Simulation summary

Crystal & Symmetry & Case & Method & Remark & Surface formation energy [J/m2] \\
\hline
CoAl3 & No. 166 & (11-20) slab, 7.0 Å thick film & EAM (force field) & - & 1.84 \\
TiFeS2 & No. 164 & (10-10) slab, 11.6 Å thick film & DFT (PBE) & - & 0.56 \\
thortveitite-type indium germanate & - & (110) slab, 15.7 Å thick film & vdW-DF2 & doubtful: it includes the strain energy of another functional's geometry & 0.64 \\
YCu2Er & No. 225 & (110) slab, 4.8 Å thick film & DFT (PBEsol) & - & 1.07 \\
Mg2Sn3O8 & C2/m & (100) surface, 4.9 Å film & PET-OMAD-S+D3(BJ) (machine-learned potential) & - & 0.91 \\
IrCoSi4 & R-3m & (11-20) surface, 7.7 Å film & SevenNet-l3i5 (machine-learned potential) & - & 1.32 \\
CsCl-type LiAg & Pm-3m & (110) surface, 6.7 Å film & r2SCAN+D3(BJ) & - & 0.99 \\
antifluorite rubidium sulfide & - & (111) slab, 13.6 Å thick film & DFT (PBE) & - & 0.15 \\